1. Ba8CuGa2 [C2/m]: optB88-vdW density of electronic states g(E) within roughly 0.4 eV on either side of the Fermi level 1.025 states/eV per atom
2. Mg4IrPtSn2 [P-6m2]: DFT (r2SCAN) density of electronic states g(E) within roughly 0.4 eV on either side of the Fermi level 0.193 states/eV per atom
3. Ta2MoSe4Te2 [P3m1, trigonal], chlorine replacing tellurium (Cl(Te)) (site 2 of 2), 1 out of 8: rVV10 (remark: doubtful: the cells may differ in a second way, such as a distortion that only some of them made, so their differences needn't come from the stated change) density of electronic states g(E) within roughly 0.4 eV on either side of the Fermi level 0.579 states/eV per atom
4. Ti2Al3 [P4/m, tetragonal]: hybrid DFT (HSE06) density of electronic states g(E) within roughly 0.4 eV on either side of the Fermi level 0.422 states/eV per atom
5. 1T-tantalum disulfide, iodine replacing sulfur (I(S)), 5.56% I-doped: LAK density of electronic states g(E) within roughly 0.4 eV on either side of the Fermi level 0.287 states/eV per atom
6. SnSi3CGe3 [Pmm2], neutral Ge vacancy (next to 2 Si and 2 Sn), 32-atom cell: DFT (r2SCAN) density of electronic states g(E) within roughly 0.4 eV on either side of the Fermi level 0.164 states/eV per atom
7. Ti5TaSb2 [P-4m2, tetragonal], neutral titanium-on-tantalum antisite (Ti(Ta)), 32-atom supercell: DFT (PBEsol) density of electronic states g(E) within roughly 0.4 eV on either side of the Fermi level 1.393 states/eV per atom
8. IrBi2O6 [Pc, monoclinic], tin replacing bismuth (Sn(Bi)) (site 2 of 2), 25% Sn-doped: TASK density of electronic states g(E) within roughly 0.4 eV on either side of the Fermi level 0.390 states/eV per atom